Task: estimate the GGA-PBEsol result for SrAgAuAl3 (P63/mmc, hexagonal).
Answer: density of states within about 0.4 eV of the Fermi level 0.310 states/eV per atom, shear modulus (Hill average) 47.28 GPa, Young's modulus (Hill average) 119.2 GPa, highest zone-centre vibration of the computed cell 371.2 cm⁻¹, energy of mixing from SrAg2Al3 and SrAu2Al3 in the P6/mmm structure 0.371 meV/atom and Poisson's ratio (Hill average) 0.261

Task: estimate the WC result for Ta2NbIrNi2 (I4mm).
Answer: density of states within about 0.4 eV of the Fermi level 0.924 states/eV per atom

Task: estimate the r²SCAN result for Rh8CoNi (P2/m, monoclinic).
Answer: density of states within about 0.4 eV of the Fermi level 1.242 states/eV per atom, spin polarisation near the Fermi level -6.92 % and largest spin moment on one atom 2.177 μB

Q: What does AM05 give for Co10SiGe (Imm2, orthorhombic)?
A: The density of states within about 0.4 eV of the Fermi level is 1.221 states/eV per atom, the spin polarisation near the Fermi level is -56.29 % and the largest spin moment on one atom is 1.396 μB.